Within ωB97M-V//r2SCAN+rVV10, the reaction O-H* + SiMe2(nBu)(NMe2) → O-SiMe2(nBu)* + HNMe2 (SiMe2(nBu)(NMe2) = butyl(dimethylamino)dimethylsilane) on OH-terminated amorphous HfO₂ (6.7 OH nm⁻²) (1.19 nm² cell) (remark: not checked against measurements; one patch of a glass that a learned potential made) is found to have a reaction energy (from the separated reactants to the adsorbed products) of -2.05 eV, a reaction energy (from the separated reactants to the separated products) of -1.22 eV and a desorption energy of the gaseous product of 0.83 eV.
Within RPBE//rev-vdW-DF2, dissociation of adsorbed MoBr₃ into MoBr₂* and Br* on Si-terminated Mo₃Si(110) (remark: this method puts whole depositions too far uphill) is found to have a reaction energy (each species adsorbed separately) of -0.09 eV.
the dissociation of adsorbed Ti(NH) into adsorbed TiN and H on N/Ti-terminated TiN(100) was studied in RPBE//rev-vdW-DF2 (remark: this method puts whole depositions too far uphill), where its reaction energy (each species adsorbed separately) equals 0.54 eV.
the reaction CH₂C(C)CC(CH)CH₂* + O* → CH₂C(C)CC(CH)CH* + OH* on the Ru(101̄5) surface was studied in RPBE//rev-vdW-DF2 (remark: not checked against measurements), where its reaction energy (each species adsorbed separately) equals 0.83 eV.
Within r2SCAN+rVV10, the reaction O-[C3H9Si]* + MoO2Cl2 → O-MoO2Cl* + [C3H9Si]Cl at a full inhibitor layer of (dimethylamino)trimethylsilane (bound by SiMe3(NMe2) + H* → SiC3H9* + C2H7N; 3.4 per nm²), less one molecule per cell, on OH-terminated amorphous InGaZnO₄ (6.9 OH nm⁻²) (1.16 nm² cell) (remark: not checked against measurements; one patch of a glass that a learned potential made; other bonds change too; the slab has a lower form) is found to have a reaction energy (from the separated reactants to the adsorbed products) of -0.94 eV and a reaction energy (from the separated reactants to the separated products) of -0.52 eV.
The reaction Cl* + H* → HCl(g) (recombinative desorption) at the two atoms of one dimer (Ge-Cl and Ge-H) on otherwise hydrogen-covered Si₀.₅Ge₀.₅(001)-(2×1) surface, epitaxially strained to the Si lattice parameter (−2.0%) (2.36 nm² cell) was studied in RPBE//r2SCAN+rVV10 (remark: not checked against measurements; one random arrangement of the alloy), where its reaction energy (to the separated products) equals 1.41 eV, its reaction energy (to the adsorbed products, before desorption) equals 1.46 eV and its desorption energy of the gaseous product equals -0.05 eV.
the reaction N2H4* → NH2NH* + H* on Rh(111) was studied in RPBE//rev-vdW-DF2 (remark: not checked against measurements), where its reaction energy (each species adsorbed separately) equals -0.28 eV.
Within optB88-vdW//r2SCAN+rVV10, the reaction [C2H3O2]* + MoO2Br2 → Br* + [C2H3O2]MoO2Br* at a full inhibitor layer of acetic acid (bound by AcOH + OH* → C2H3O2* + H2O; 5.4 per nm²) on OH-terminated amorphous Al₂O₃ (7.2 OH nm⁻²) (1.11 nm² cell) (remark: not checked against measurements; a chelated product may be lower; includes a rearrangement of the surface; one patch of a glass that a learned potential made; other bonds change too; the reference layer relaxed to a lower form; the slab has a lower form) is found to have a reaction energy (from the separated reactants to the adsorbed products) of 0.24 eV.
I atom transfer from adsorbed SiF₃I to the Si-terminated (112) surface of tetragonal MoSi₂, leaving SiF₃* was studied in r2SCAN+rVV10//rev-vdW-DF2 (remark: not checked against measurements), where its reaction energy (each species adsorbed separately) equals -1.50 eV.
Within rev-vdW-DF2//r2SCAN+rVV10, the reaction HfCp(NMe2)3 → C11H22HfN3* + H* (by C-H scission; HfCp(NMe2)3 = (cyclopentadienyl)tris(dimethylamido)hafnium) at a full inhibitor layer of benzenethiol (bound by PhSH → C6H5S* + ½ H2; 5.4 per nm²), less one molecule per cell, on Cu (111), bare (1.48 nm² cell) (remark: not checked against measurements; a product has no bond to the surface, and might desorb; a surface atom is drawn up, over an unknown barrier) is found to have a reaction energy (from the separated reactants to the adsorbed products) of 0.95 eV.
Within r2SCAN+rVV10//rev-vdW-DF2, the reaction AlH(Cp)* → Al(Cp)* + H* on Al-terminated Al3Ti(110) (remark: this method puts whole depositions too far uphill) is found to have a reaction energy (each species adsorbed separately) of -0.05 eV.
The reaction F* + Hf(NMe2)4 → NMe2* + HfF(NMe2)3 (Hf(NMe2)4 = tetrakis(dimethylamido)hafnium) on amorphous Si3N4 with 4.3 F and 4.3 NH per nm² (1.16 nm² cell) was studied in rev-vdW-DF2//r2SCAN+rVV10 (remark: not checked against measurements; its edge-sharing tetrahedra may be unusually reactive; one patch of a glass that a learned potential made; the slab has a lower form), where its reaction energy (from the separated reactants to the separated products) equals -0.46 eV.